DFT results

r²SCAN predicts that SnIrTe in P2_1/c, monoclinic has a bulk modulus K of 117 GPa.
r²SCAN predicts that Ir2Si3 in P6_3/mmc, hexagonal has a bulk modulus K of 210 GPa.